- NiPtS2Cl2 [P-3m1], temperature: 300: r2SCAN+rVV10 4-phonon to total scattering rate ratio for heat-carrying modes (phonon BTE, r2SCAN, 300 K) 7.1 %, thermal-conductivity-weighted median phonon mean free path at 300 K from r2SCAN BTE calculations 97.0 nm
- Cd3Zn5Br16 [C2], temperature: 300: r2SCAN+rVV10 4-phonon to total scattering rate ratio for heat-carrying modes (phonon BTE, r2SCAN, 300 K) 18.0 %, thermal-conductivity-weighted median phonon mean free path at 300 K from r2SCAN BTE calculations 12.2 nm
- RbSr10SnSb9 [Iba2], temperature: 300: DFT (r2SCAN) 4-phonon to total scattering rate ratio for heat-carrying modes (phonon BTE, r2SCAN, 300 K) 11.9 %, thermal-conductivity-weighted median phonon mean free path at 300 K from r2SCAN BTE calculations 13.2 nm
- LiTaW2ON4 [P-6c2], temperature: 300: DFT (r2SCAN) 4-phonon to total scattering rate ratio for heat-carrying modes (phonon BTE, r2SCAN, 300 K) 10.1 %, thermal-conductivity-weighted median phonon mean free path at 300 K from r2SCAN BTE calculations 40.1 nm
- MgMn(CN2)2 [R-3m], temperature: 300: DFT (r2SCAN) 4-phonon to total scattering rate ratio for heat-carrying modes (phonon BTE, r2SCAN, 300 K) 28.0 %, thermal-conductivity-weighted median phonon mean free path at 300 K from r2SCAN BTE calculations 17.0 nm
- Al3CrO6 [R3], temperature: 300, grain: 20: DFT (r2SCAN) 4-phonon to total scattering rate ratio for heat-carrying modes (phonon BTE, r2SCAN, 300 K) 2.4 %, thermal-conductivity-weighted median phonon mean free path at 300 K from r2SCAN BTE calculations 66.0 nm
- Pb8NiSi6O21 [R-3c], temperature: 300: DFT (r2SCAN) 4-phonon to total scattering rate ratio for heat-carrying modes (phonon BTE, r2SCAN, 300 K) 18.0 %, thermal-conductivity-weighted median phonon mean free path at 300 K from r2SCAN BTE calculations 10.6 nm
- Ta2V4O9 [P-3c1], temperature: 300: DFT (r2SCAN) 4-phonon to total scattering rate ratio for heat-carrying modes (phonon BTE, r2SCAN, 300 K) 2.6 %, thermal-conductivity-weighted median phonon mean free path at 300 K from r2SCAN BTE calculations 102.4 nm
- Sr3Eu3Mg2Si4O16 [P2/c], temperature: 300: DFT (r2SCAN) 4-phonon to total scattering rate ratio for heat-carrying modes (phonon BTE, r2SCAN, 300 K) 16.7 %, thermal-conductivity-weighted median phonon mean free path at 300 K from r2SCAN BTE calculations 2.1 nm
- LiAlW2Si3N8 [Pm], temperature: 300: DFT (r2SCAN) 4-phonon to total scattering rate ratio for heat-carrying modes (phonon BTE, r2SCAN, 300 K) 2.8 %, thermal-conductivity-weighted median phonon mean free path at 300 K from r2SCAN BTE calculations 217.8 nm
- BiTa3S6 [P6322], temperature: 300: DFT (r2SCAN) 4-phonon to total scattering rate ratio for heat-carrying modes (phonon BTE, r2SCAN, 300 K) 7.2 %, thermal-conductivity-weighted median phonon mean free path at 300 K from r2SCAN BTE calculations 55.4 nm
- Mg3VS4 [P4/mmm], temperature: 300, grain: 20: r2SCAN+rVV10 4-phonon to total scattering rate ratio for heat-carrying modes (phonon BTE, r2SCAN, 300 K) 14.7 %, thermal-conductivity-weighted median phonon mean free path at 300 K from r2SCAN BTE calculations 28.2 nm
- VO [Pbcm], temperature: 300, grain: 2: DFT (r2SCAN) 4-phonon to total scattering rate ratio for heat-carrying modes (phonon BTE, r2SCAN, 300 K) 3.3 %, thermal-conductivity-weighted median phonon mean free path at 300 K from r2SCAN BTE calculations 90.6 nm
- MnGe2O6 [P4_2/mnm], temperature: 300, grain: 20: DFT (r2SCAN) 4-phonon to total scattering rate ratio for heat-carrying modes (phonon BTE, r2SCAN, 300 K) 2.6 %, thermal-conductivity-weighted median phonon mean free path at 300 K from r2SCAN BTE calculations 91.3 nm
- CuHg2GaTe4 [I-42m], temperature: 300: DFT (r2SCAN) 4-phonon to total scattering rate ratio for heat-carrying modes (phonon BTE, r2SCAN, 300 K) 25.0 %, thermal-conductivity-weighted median phonon mean free path at 300 K from r2SCAN BTE calculations 27.4 nm
- La3Sc2Ga3O12 (lanthanum scandium gallium garnet) [Ia-3d], temperature: 300: DFT (r2SCAN) 4-phonon to total scattering rate ratio for heat-carrying modes (phonon BTE, r2SCAN, 300 K) 2.5 %
- SrTeO3 (strontium tellurite) [Pbca], temperature: 300: DFT (r2SCAN) 4-phonon to total scattering rate ratio for heat-carrying modes (phonon BTE, r2SCAN, 300 K) 8.0 %, thermal-conductivity-weighted median phonon mean free path at 300 K from r2SCAN BTE calculations 31.4 nm
- CoFeSe2 [P-4m2], temperature: 300: DFT (r2SCAN) 4-phonon to total scattering rate ratio for heat-carrying modes (phonon BTE, r2SCAN, 300 K) 19.9 %, thermal-conductivity-weighted median phonon mean free path at 300 K from r2SCAN BTE calculations 142.9 nm
- Ag6GeSi2O9 [P212121], temperature: 300: DFT (r2SCAN) 4-phonon to total scattering rate ratio for heat-carrying modes (phonon BTE, r2SCAN, 300 K) 9.9 %, thermal-conductivity-weighted median phonon mean free path at 300 K from r2SCAN BTE calculations 15.2 nm
- BeGeB22As24 [P-42m], temperature: 300: r2SCAN+rVV10 4-phonon to total scattering rate ratio for heat-carrying modes (phonon BTE, r2SCAN, 300 K) 14.0 %, thermal-conductivity-weighted median phonon mean free path at 300 K from r2SCAN BTE calculations 391.5 nm
- MgCoCrS4 [Imma], temperature: 300: DFT (r2SCAN) 4-phonon to total scattering rate ratio for heat-carrying modes (phonon BTE, r2SCAN, 300 K) 4.1 %, thermal-conductivity-weighted median phonon mean free path at 300 K from r2SCAN BTE calculations 130.0 nm
- Gd3PS3 [Pm-3m], temperature: 300: DFT (r2SCAN) 4-phonon to total scattering rate ratio for heat-carrying modes (phonon BTE, r2SCAN, 300 K) 8.4 %, thermal-conductivity-weighted median phonon mean free path at 300 K from r2SCAN BTE calculations 70.2 nm
- Tb2MnVO8 [I-4m2], temperature: 300: r2SCAN+rVV10 4-phonon to total scattering rate ratio for heat-carrying modes (phonon BTE, r2SCAN, 300 K) 8.0 %, thermal-conductivity-weighted median phonon mean free path at 300 K from r2SCAN BTE calculations 43.5 nm
- Cu5Be2Si2BS10 [I-4], temperature: 300: DFT (r2SCAN) 4-phonon to total scattering rate ratio for heat-carrying modes (phonon BTE, r2SCAN, 300 K) 7.9 %, thermal-conductivity-weighted median phonon mean free path at 300 K from r2SCAN BTE calculations 162.8 nm
- NiGeO3 [R-3], temperature: 300: DFT (r2SCAN) 4-phonon to total scattering rate ratio for heat-carrying modes (phonon BTE, r2SCAN, 300 K) 3.0 %, thermal-conductivity-weighted median phonon mean free path at 300 K from r2SCAN BTE calculations 73.0 nm, κL(isotopically pure)/κL(natural) − 1 (r2SCAN, 300 K) 2.4 %
- Bi2ZnO6 [P4_2/mnm], temperature: 300, grain: 50: DFT (r2SCAN) 4-phonon to total scattering rate ratio for heat-carrying modes (phonon BTE, r2SCAN, 300 K) 6.9 %, thermal-conductivity-weighted median phonon mean free path at 300 K from r2SCAN BTE calculations 31.5 nm, fraction of bulk lattice thermal conductivity retained at a grain size of 50 nm at 300 K (r2SCAN) 57 %
- Sb4Te2Se [P-3m1], temperature: 300: r2SCAN+rVV10 4-phonon to total scattering rate ratio for heat-carrying modes (phonon BTE, r2SCAN, 300 K) 17.2 %, thermal-conductivity-weighted median phonon mean free path at 300 K from r2SCAN BTE calculations 32.8 nm
- GdZr2Ni2RuSb3 [P3m1], temperature: 300: DFT (r2SCAN) 4-phonon to total scattering rate ratio for heat-carrying modes (phonon BTE, r2SCAN, 300 K) 5.4 %, thermal-conductivity-weighted median phonon mean free path at 300 K from r2SCAN BTE calculations 30.9 nm, κL(isotopically pure)/κL(natural) − 1 (r2SCAN, 300 K) 2.4 %
- RbTlAl2O4 [Pbca], temperature: 300: DFT (r2SCAN) 4-phonon to total scattering rate ratio for heat-carrying modes (phonon BTE, r2SCAN, 300 K) 12.9 %, thermal-conductivity-weighted median phonon mean free path at 300 K from r2SCAN BTE calculations 1.5 nm
- GdYH2O2 [I-42d], temperature: 300: DFT (r2SCAN) 4-phonon to total scattering rate ratio for heat-carrying modes (phonon BTE, r2SCAN, 300 K) 3.7 %, thermal-conductivity-weighted median phonon mean free path at 300 K from r2SCAN BTE calculations 184.4 nm
- Si2Te3 (silicon telluride) [R3], temperature: 300: DFT (r2SCAN) 4-phonon to total scattering rate ratio for heat-carrying modes (phonon BTE, r2SCAN, 300 K) 38.3 %, thermal-conductivity-weighted median phonon mean free path at 300 K from r2SCAN BTE calculations 29.6 nm
- LiVS2 [P63/mmc], temperature: 300: DFT (r2SCAN) 4-phonon to total scattering rate ratio for heat-carrying modes (phonon BTE, r2SCAN, 300 K) 10.2 %, thermal-conductivity-weighted median phonon mean free path at 300 K from r2SCAN BTE calculations 20.8 nm